Calculated properties

Formula & Symmetry & System & Method & Remark & Result \\
\hline
chalcopyrite MgSiAs2 & I-42d & -1% biaxial strain in the (110) plane & r2SCAN & - & volume per atom 23.1 Å³/atom \\
Al$_{3}$NSb$_{2}$ & I$\bar{4}$m2 & - & PBEsol & - & minimum optical phonon frequency ω$_{min}$ at the Γ point (imaginary modes negative) 39.91 cm⁻¹ \\
wurtzite gallium arsenide & - & +4.5% [0001]/[11$\bar{2}$0] shear strain & r2SCAN & - & strain energy 5.519 meV atom⁻¹; tangential stress 1.724 GPa \\
Rh$_{2}$CoNi & C2/m & - & PBEsol & without LO-TO splitting & highest optical phonon frequency at Γ 275 cm⁻¹ \\
Ni$_{2}$CuGa & P4/mmm & - & r²SCAN+rVV10 & - & volume per atom 11.2 Å³/atom \\
InGa3Al2Sb6 & P3m1 & - & r2SCAN & - & formation energy -0.22 eV atom⁻¹ \\
TiIrRhIn & I-4m2 & +0.5% biaxial strain in the (001) plane & PET-OMAD-S (machine-learned potential) & - & volume per atom 15.4 Å³/atom \\
Y3CuGa2Al3 & P-62m & - & HSE06 & - & volume per atom 19.9 Å³/atom \\
yttrium niobate & P2/c & +2.4% [100] uniaxial strain & HISS & - & minimum optical phonon frequency ω$_{min}$ at the Γ point (imaginary modes negative) 148.6 cm⁻¹ \\
TaNiCu4 & F-43m & on the lattice of TaPtCu4 & HISS & - & calculated electronic band gap 0.00 eV \\
As$_{2}$Te$_{2}$Se & P2$_{1}$/m & - & PET-OMat-S (machine-learned potential) & - & minimum optical phonon frequency ω$_{min}$ at the Γ point (imaginary modes negative) 29.81 cm⁻¹ \\
Sn2PtS4Se2 & C2/m & +1% biaxial strain in the (100) plane & r²SCAN+D3(BJ) & without LO-TO splitting & highest optical phonon frequency at Γ 326 cm⁻¹ \\